Simulation summary

Within r2SCAN with spin–orbit coupling, tetragonal CsRb2Cd2Cl7 (I4/mmm) is found to have a hole-band spin splitting of 0.00 meV, a spin-splitting coefficient α_VB of 0.00 eV Å, a conduction-band spin splitting of 0.00 meV and a coefficient α of the linear-in-k spin splitting in the conduction band of 0.00 eV Å.
tetragonal Y2Rh4GaGe3 (P-4m2) was studied in r²SCAN, where its interband part of Im ε(ω) at a photon energy of 3 eV equals 9.6 and its interband part of Im ε(ω) at a photon energy of 5 eV equals 6.8.
Li3Mg2SbO6 (C2/m) was studied in r²SCAN, where its calculated band gap equals 4.67 eV.
Within r²SCAN, rhombohedral Sr2YBiO6 (R-3) is found to have a m* of holes parallel to the (001) plane of 2.8 m_e and a hole effective mass along c of 2.4 m_e.
Within r²SCAN, Sr2Rh5Sn4 (Fmmm) is found to have a real dielectric function ε_1(633 nm) of -2.5 and an absorptive part ε_2 of the complex permittivity for 633 nm light of 13.
Within r²SCAN, orthorhombic Y3CuS (Pnma) is found to have a number of electrons in occupied 4d states per Y atom of 2.1, an occupied Y 4d band centre relative to E_F of -1.90 eV, a number of electrons in occupied 3d states per Cu atom of 9.7, an occupied Cu 3d band centre relative to E_F of -3.18 eV, a number of electrons in occupied 3p states per S atom of 4.6 and an occupied S 3p band centre relative to E_F of -5.13 eV.
Within r2SCAN+U, orthorhombic LiCu2BP2O8(OH)2 (P2_12_12_1) is found to have a heat of formation of -1.98 eV per atom.
cubic Sr3B2N4 (Pm-3m) was studied in HSE06, where its calculated band gap in the presence of spin-orbit coupling equals 3.02 eV.
Within r2SCAN shifted to the HSE06 gap, orthorhombic Y2(CN2)NI (Cmmm) is found to have a RI at 589 nm (along a) of 2.32, a refractive index n along [010] at λ = 589 nm of 2.47 and a refractive index n_c at 589 nm of 2.31.
Within r²SCAN, tetragonal IrPdAl2 (P4/mmm) is found to have a number of electrons in occupied 5d states per Ir atom of 8.2, an occupied Ir 5d band centre relative to E_F of -3.80 eV, a number of electrons in occupied 4d states per Pd atom of 9.4, an occupied Pd 4d band centre relative to E_F of -4.19 eV, a number of electrons in occupied 3p states per Al atom of 2.2 and an occupied Al 3p band centre relative to E_F of -4.95 eV.
Within r2SCAN+rVV10, orthorhombic BaCuBi2 (Cmcm) is found to have an interband part of Im ε(ω) at a photon energy of 3 eV of 12 and an interband part of Im ε(ω) at a photon energy of 5 eV of 7.7.
hexagonal TiW2AlC2 (P6_3/mmc) was studied in r²SCAN, where its number of electrons in occupied 2p states per C atom equals 3.3 and its occupied C 2p band centre relative to E_F equals -5.06 eV.